DFT results

We ran r2SCAN+D3(BJ) on trigonal ZrSnSe2Te2 (P-3m1, no. 164) (on the lattice of ZrPtSe2Te2) and found that its mean density of states in a window of roughly ±0.2 eV centred on E_F is 0.257 states/eV per atom.